DFT results

* surface reaction CH₃CH₂CH₂CH₂_ads → CH₃CH₂CHCH₂_ads + H_ads on single-crystal Rh(211): rev-vdW-DF2 length of the breaking C-H bond in the transition state 1.41 angstrom, magnitude of the imaginary frequency at the transition state in the rigid-slab approximation 595 cm-1, net QTAIM charge on the adsorbate in the transition state -0.07 e, zero-point energy correction to the forward activation energy -0.11 eV
* reaction Ru(C6H6)(chd)* → Ru(cyclo[CCHCHCHCHCH])(chd)* + H* on Ru(0001) precovered with 7.5 NH per nm², 1.59 nm² cell, chd: 1,3-cyclohexadiene: rev-vdW-DF2 length of the breaking C-H bond in the transition state 1.29 angstrom, magnitude of the imaginary frequency at the transition state in the rigid-slab approximation 145 cm-1, net QTAIM charge on the adsorbate in the transition state -0.19 e, zero-point energy correction to the forward activation energy -0.15 eV
* cyclo[C(CH)CHCHCHCHCH]* + * → cyclo[C(C)CHCHCHCHCH]* + H* over Mo(110): rev-vdW-DF2 length of the breaking C-H bond in the transition state 1.65 angstrom, magnitude of the imaginary frequency at the transition state in the rigid-slab approximation 999 cm-1, net QTAIM charge on the adsorbate in the transition state -1.82 e, zero-point energy correction to the forward activation energy -0.12 eV
* surface reaction CH₂C(O)CHNCH₂O_ads → CH₂C(O)CHNCHO_ads + H_ads on single-crystal Cu(111): rev-vdW-DF2 length of the breaking C-H bond in the transition state 1.57 angstrom, magnitude of the imaginary frequency at the transition state in the rigid-slab approximation 956 cm-1, net QTAIM charge on the adsorbate in the transition state -1.29 e, zero-point energy correction to the forward activation energy -0.21 eV
* surface reaction CH₃C(CH₃)OH_ads → CH₃C(CH₂)OH_ads + H_ads on single-crystal Ir(111): rev-vdW-DF2 length of the breaking C-H bond in the transition state 1.48 angstrom, magnitude of the imaginary frequency at the transition state in the rigid-slab approximation 736 cm-1, net QTAIM charge on the adsorbate in the transition state 0.00 e, zero-point energy correction to the forward activation energy -0.12 eV
* hydrogen transfer from adsorbed CHNH₂ to the Si-terminated (101̄1) surface of hexagonal MoSi₂ to form adsorbed CNH₂: rev-vdW-DF2 length of the breaking C-H bond in the transition state 1.57 angstrom, magnitude of the imaginary frequency at the transition state in the rigid-slab approximation 624 cm-1, net QTAIM charge on the adsorbate in the transition state -0.77 e, zero-point energy correction to the forward activation energy -0.18 eV
* CH₃CHCH* dissociation to CH₂CHCH* + H* on the NiSi(111) surface exposing both Ni and Si: rev-vdW-DF2 length of the breaking C-H bond in the transition state 1.75 angstrom, magnitude of the imaginary frequency at the transition state in the rigid-slab approximation 885 cm-1, net QTAIM charge on the adsorbate in the transition state -1.95 e, zero-point energy correction to the forward activation energy -0.16 eV
* reaction Co(acac)* → Co(CH3C(O)CHC(CH2)O)* + H* on Co(0001), acac: acetylacetonate: rev-vdW-DF2 length of the breaking C-H bond in the transition state 1.44 angstrom, magnitude of the imaginary frequency at the transition state in the rigid-slab approximation 792 cm-1, net QTAIM charge on the adsorbate in the transition state -0.47 e, zero-point energy correction to the forward activation energy -0.09 eV
* reaction tmm* → CH2C(CH)CH2* + H* on Mo/N-terminated β-Mo2N(001), tmm: trimethylenemethane: rev-vdW-DF2 (remark: the program warned about an electronic state) length of the breaking C-H bond in the transition state 1.66 angstrom, magnitude of the imaginary frequency at the transition state in the rigid-slab approximation 804 cm-1, net QTAIM charge on the adsorbate in the transition state -1.18 e, zero-point energy correction to the forward activation energy -0.14 eV
* the reaction Cu(hfac)(vtms)* → Cu(CF3C(O)CC(CF3)O)(vtms)* + H* on Al-terminated θ-CuAl2(001) precovered with 15.9 Al per nm², 1.83 nm² cell, hfac: hexafluoroacetylacetonate, vtms: vinyltrimethylsilane, SiC5H12: rev-vdW-DF2 (remark: the barrier may be far too high, as the path may not begin at the reactant's lowest pose) length of the breaking C-H bond in the transition state 1.48 angstrom, magnitude of the imaginary frequency at the transition state in the rigid-slab approximation 1114 cm-1, zero-point energy correction to the forward activation energy -0.21 eV
* CH₃CH₂CH₂CH₃* dissociation to CH₃CH₂CH₂CH₂* + H* on the IrAl(110) surface exposing both Al and Ir: rev-vdW-DF2 length of the breaking C-H bond in the transition state 1.53 angstrom, magnitude of the imaginary frequency at the transition state in the rigid-slab approximation 759 cm-1, net QTAIM charge on the adsorbate in the transition state -0.04 e, zero-point energy correction to the forward activation energy -0.11 eV